Computed values

r2SCAN on HSE06 geometries predicts that the C(O)–Zr(Si) pair in low quartz (SiO2) (charge +1, spin 1/2, about C1 symmetry, nucleus: Zr with 5 O at 1.89 to 2.58 Å and 1 C at 2.13 Å, part of the defect, 2.13 Å from the atom with the most spin) (remark: a lower, rearranged state exists; the isotropic part lacks core polarization; in a test radical the isotropic part was over 25% off the all-electron value) has an axial ⁹¹Zr hyperfine coupling b (A∥ = a + 2b) of -4.70 MHz.
HSE06 predicts that the Ga(Zr)–V(O) pair in monoclinic ZrO2 (charge +2, spin 1/2, on the O site with 3 Zr at a mean 2.09 Å, about C1 symmetry, nucleus: Zr with 6 O at 2.02 to 2.20 Å, 2.18 Å from the atom with the most spin) (remark: the isotropic part lacks core polarization) has an axial ⁹¹Zr hyperfine coupling b (A∥ = a + 2b) of 0.58 MHz.
HSE06 predicts that the Al(Hf)–Ta(Hf) pair in ordered Hf0.5Zr0.5O2 (No. 7) (polar orthorhombic phase, Hf and Zr in alternate (001) planes, charge +1, spin 1/2, about C1 symmetry, nucleus: Zr with 7 O at 2.01 to 2.37 Å, 2.37 Å from the atom with the most spin) (remark: the isotropic part lacks core polarization) has an axial ⁹¹Zr hyperfine coupling b (A∥ = a + 2b) of -0.47 MHz.
r2SCAN on HSE06 geometries gives Zr on Y's site next to a vacancy of Y in cubic Y2O3 (Ia-3) (charge -1, spin 1/2, on the Y site with 6 O at a mean 2.28 Å and the Y site with 6 O at a mean 2.28 Å, about C1 symmetry, nucleus: Zr with 6 O at 1.98 to 2.28 Å, part of the defect, 5.71 Å from the atom with the most spin) (remark: this charge is never the stable one; the isotropic part lacks core polarization; in a test radical the isotropic part was over 25% off the all-electron value) an axial ⁹¹Zr hyperfine coupling b (A∥ = a + 2b) of -0.03 MHz.
DD-PBE0 on HSE06 geometries gives Y on Al's site next to Zr on Al's site in wurtzite AlN (P63mc) (charge -1, spin 1, about Cs symmetry, nucleus: Zr with 5 N at 2.10 to 2.79 Å, part of the defect and with the most spin) (remark: hardly checked against measurements for such a metal; sensitive to the k-mesh; the orbital term is left out, and may be large; the isotropic part lacks core polarization) an axial ⁹¹Zr hyperfine coupling b (A∥ = a + 2b) of -7.15 MHz.
DD-PBE0 on HSE06 geometries predicts that the point defect V(O) in zircon-type ZrSiO4 (charge +1, spin 1/2, about Cs symmetry, nucleus: Zr with 8 O at 2.11 to 2.29 Å, 3.66 Å from the atom with the most spin) (remark: this charge is never the stable one; the isotropic part lacks core polarization) has an axial ⁹¹Zr hyperfine coupling b (A∥ = a + 2b) of -2.18 MHz.